First-principles data

| compound | symmetry | system | method | volume [A^3/atom] |
|---|---|---|---|---|
| Hf3ZrO8 | C2/m | - | DFT (PBEsol) | 12.5 |
| Ge5Si2C | P3m1 | +1.5% uniaxial deformation along [11-20] | HISS | 19.1 |
| PbSnGe2Te6 | P312 | - | DFT-LDA | 30.4 |
| ZnNiPtTi | I-4m2 | -0.75% uniaxial deformation along [100] | vdW-DF-cx | 13.4 |
| K2InBiCl6 | R3 | - | DFT (PBEsol) | 33.1 |
| ordered InP0.75Sb0.25 | Pmm2 | - | MS-PBEl | 28.3 |
| AuLuSrS3 | Cmcm | - | MS0 | 22.2 |
| Co3Si | Pm-3m | - | HISS | 11.6 |